formula & symmetry & functional & refractive index at 589 nm at 23° to the c axis & n(589 nm) at 50° from the a axis & n(589 nm) at 11° from the b axis \\
\hline
KCu2(SO4)2(OH)2 & C2/m & r2SCAN shifted to the HSE06 gap & 1.78 & 2.24 & 3.05 \\